Calculations on an unsupported (112) nanosheet comprising 8 cationic layers of t-Hf$_{0.5}$Zr$_{0.5}$O$_2$ (P42/nmc) (3 HF adsorbed on each side of the slab per 37 Å² cell, Hf and Zr on alternating planes, indexed to a 3.6 × 3.6 × 5.2 Å bulk cell) with r2SCAN on r2SCAN+rVV10 geometries (remark: not checked against measurements) yield an energy of the parent bulk crystal relative to the bulk monoclinic (P21/c) phase of 114.1 meV per cation.
Calculations on a freestanding HfO$_2$ membrane with (100) faces and 4 cation layers, derived from the polar oIII polymorph (Pca2_1) (polar axis along c, in-plane lattice parameters relaxed, areas refer to the as-cut cell, clean surfaces) with PBEsol on r2SCAN+rVV10 geometries (remark: not checked against measurements) yield an energy of the parent bulk crystal relative to the bulk monoclinic (P21/c) phase of 60.0 meV per cation.
Calculations on a freestanding ZrO$_2$ membrane with (011) faces and 8 cation layers, derived from the polar oIII polymorph (Pca2_1) (polar axis c, with 1 × (O added as a peroxide) on each face per 38 Å² cell, faces named by its polarization as cut) with r2SCAN+rVV10 (remark: not checked against measurements) yield an energy of the parent bulk crystal relative to the bulk monoclinic (P21/c) phase of 34.8 meV per cation.